First-principles data

1. orthorhombic Sc2SrO4 (Pnma, no. 62): r²SCAN + spin-orbit coupling VB spin splitting 0.00 meV, VB spin-splitting coefficient α 0.00 eV Å, magnitude of the conduction-band spin splitting 0.00 meV, linear spin-splitting coefficient of the conduction band 0.00 eV Å
2. monoclinic Cs6BrCl5 (C2/m, no. 12): r²SCAN + spin-orbit coupling VB spin splitting 0.00 meV, VB spin-splitting coefficient α 0.00 eV Å, magnitude of the conduction-band spin splitting 0.00 meV, linear spin-splitting coefficient of the conduction band 0.00 eV Å
3. orthorhombic Sc2BiSbO8 (Cmmm, no. 65): r²SCAN + spin-orbit coupling VB spin splitting 0.00 meV, VB spin-splitting coefficient α 0.00 eV Å, magnitude of the conduction-band spin splitting 0.00 meV, linear spin-splitting coefficient of the conduction band 0.00 eV Å
4. monoclinic PaAgK2Se4 (P2/m, no. 10): r²SCAN + spin-orbit coupling VB spin splitting 0.00 meV, VB spin-splitting coefficient α 0.00 eV Å, magnitude of the conduction-band spin splitting 0.00 meV, linear spin-splitting coefficient of the conduction band 0.00 eV Å
5. orthorhombic RaSbO2I (Cmcm, no. 63): r²SCAN + spin-orbit coupling VB spin splitting 0.00 meV, VB spin-splitting coefficient α 0.00 eV Å, magnitude of the conduction-band spin splitting 0.00 meV, linear spin-splitting coefficient of the conduction band 0.00 eV Å
6. tetragonal AlTlPo2 (I4/mcm, no. 140): r²SCAN + spin-orbit coupling VB spin splitting 0.00 meV, VB spin-splitting coefficient α 0.00 eV Å, magnitude of the conduction-band spin splitting 0.00 meV, linear spin-splitting coefficient of the conduction band 0.00 eV Å
7. cubic MgKH3 (Pm-3m, no. 221): r²SCAN + spin-orbit coupling VB spin splitting 0.00 meV, VB spin-splitting coefficient α 0.00 eV Å, magnitude of the conduction-band spin splitting 0.00 meV, linear spin-splitting coefficient of the conduction band 0.00 eV Å
8. Cs3RbCr2O8 (P-3m1): r²SCAN + spin-orbit coupling VB spin splitting 0.00 meV, VB spin-splitting coefficient α 0.00 eV Å, magnitude of the conduction-band spin splitting 0.00 meV, linear spin-splitting coefficient of the conduction band 0.00 eV Å
9. tetragonal GaIn4AgSe8 (P-42m, no. 111): r²SCAN + spin-orbit coupling VB spin splitting 0.00 meV, magnitude of the conduction-band spin splitting 0.00 meV, linear spin-splitting coefficient of the conduction band 0.06 eV Å
10. monoclinic In2Se5 (C2/m, no. 12): r²SCAN + spin-orbit coupling VB spin splitting 0.00 meV, VB spin-splitting coefficient α 0.00 eV Å, magnitude of the conduction-band spin splitting 0.00 meV, linear spin-splitting coefficient of the conduction band 0.00 eV Å
11. tetragonal Ca2SrF6 (I4/mmm, no. 139): r²SCAN + spin-orbit coupling VB spin splitting 0.00 meV, VB spin-splitting coefficient α 0.00 eV Å, magnitude of the conduction-band spin splitting 0.00 meV, linear spin-splitting coefficient of the conduction band 0.00 eV Å
12. monoclinic Ag3AsF6Cl2 (C2/m, no. 12): r²SCAN + spin-orbit coupling VB spin splitting 0.00 meV, VB spin-splitting coefficient α 0.00 eV Å, magnitude of the conduction-band spin splitting 0.00 meV, linear spin-splitting coefficient of the conduction band 0.00 eV Å
13. monoclinic Sc2SrSe4 (P2/m, no. 10): r²SCAN + spin-orbit coupling VB spin splitting 0.00 meV, VB spin-splitting coefficient α 0.00 eV Å, magnitude of the conduction-band spin splitting 0.00 meV, linear spin-splitting coefficient of the conduction band 0.00 eV Å
14. orthorhombic InNbTe2O8 (Pca21, no. 29): r²SCAN + spin-orbit coupling VB spin splitting 0.00 meV, magnitude of the conduction-band spin splitting 21 meV, linear spin-splitting coefficient of the conduction band 0.31 eV Å
15. triclinic C12H14N2O3S (P-1, no. 2): r²SCAN + spin-orbit coupling VB spin splitting 0.00 meV, VB spin-splitting coefficient α 0.00 eV Å, magnitude of the conduction-band spin splitting 0.00 meV, linear spin-splitting coefficient of the conduction band 0.00 eV Å
16. monoclinic SrTe3O8 (C2/c, no. 15): r²SCAN + spin-orbit coupling VB spin splitting 0.00 meV, VB spin-splitting coefficient α 0.00 eV Å, magnitude of the conduction-band spin splitting 0.00 meV, linear spin-splitting coefficient of the conduction band 0.00 eV Å
17. monoclinic AuCa2Na3O6 (C2/m, no. 12): r²SCAN + spin-orbit coupling VB spin splitting 0.00 meV, VB spin-splitting coefficient α 0.00 eV Å, magnitude of the conduction-band spin splitting 0.00 meV, linear spin-splitting coefficient of the conduction band 0.00 eV Å
18. monoclinic CuTeSeCl (P21/c, no. 14): r²SCAN + spin-orbit coupling VB spin splitting 0.00 meV, VB spin-splitting coefficient α 0.00 eV Å, magnitude of the conduction-band spin splitting 0.00 meV, linear spin-splitting coefficient of the conduction band 0.00 eV Å
19. orthorhombic AgNa2CsCl4 (Cmcm, no. 63): r²SCAN + spin-orbit coupling VB spin splitting 0.00 meV, VB spin-splitting coefficient α 0.00 eV Å, magnitude of the conduction-band spin splitting 0.00 meV, linear spin-splitting coefficient of the conduction band 0.00 eV Å
20. monoclinic BaGeO4H2 (Cc, no. 9): r²SCAN + spin-orbit coupling VB spin splitting 8 meV, magnitude of the conduction-band spin splitting 0.00 meV
21. Ag2MgSiS4 (I-42m): r²SCAN + spin-orbit coupling VB spin splitting 6 meV, VB spin-splitting coefficient α 0.19 eV Å, magnitude of the conduction-band spin splitting 0.00 meV
22. monoclinic C8H14O6 (P21, no. 4): r²SCAN + spin-orbit coupling VB spin splitting 0.00 meV, magnitude of the conduction-band spin splitting 0.00 meV
23. orthorhombic AuBeCsS2 (Cmme, no. 67): r²SCAN + spin-orbit coupling VB spin splitting 0.00 meV, VB spin-splitting coefficient α 0.00 eV Å, magnitude of the conduction-band spin splitting 0.00 meV, linear spin-splitting coefficient of the conduction band 0.00 eV Å
24. monoclinic Zr4Rb5F21 (P21, no. 4): r²SCAN + spin-orbit coupling VB spin splitting 0.00 meV, magnitude of the conduction-band spin splitting 0.00 meV